Simulation summary

DFT (r2SCAN) run on orthorhombic PtIn3 (Cmcm) finished: real part ε1 of the complex permittivity for 633 nm light = -18, imaginary permittivity ε″ at 633 nm = 30